Formula  Case  Theory  Remark  Result
O(2×2)/Ru(0001) surface with hcp-site O at 1/4 ML coverage  surface Ru atom (bonded to H and 9 Ru; 1.2 Å below the adsorbate-free surface's top heavy atom) beside intact adsorbed SiMe3(NMe2), coverage 0.99 per nm²  RPBE ΔSCF on r2SCAN+rVV10 geometries  its lab check passed, but had no case like this  core-level Ru 3d5/2 binding energy (from the Fermi level, calibrated to one measured line) 279.58 eV; core-level Ru 3d5/2 binding-energy shift (relative to the substrate's own line) -0.42 eV
pristine RuAl (110) facet  surface Ru atom (bonded to 6 Al and 4 Ru; level with the surface's top heavy atom; one of 8 alike)  RPBE ΔSCF on r2SCAN+rVV10 geometries  its lab check passed, but had no case like this; its calibration, in a metal, may not carry over  core-level Ru 3d5/2 binding energy (from the Fermi level, calibrated to one measured line) 278.57 eV